DFT results

According to PBE+D3(BJ), a two-dimensional (2D) nanosheet of triclinic Sb8Se5STe6 (space group P1) (1L) has a nearest-neighbor distance averaged over all atoms of 2.846 Å, a distance between the outermost atomic planes of 7.402 Å, a length of lattice vector a of 8.217 Å and a lattice parameter b of 14.21 Å. According to PET-MAD-S 1.6+D3(BJ) (machine-learned potential), rhombohedral ZnPbSeTe (space group R3m) has a c44 of 6.07 GPa and a ν_H of 0.282.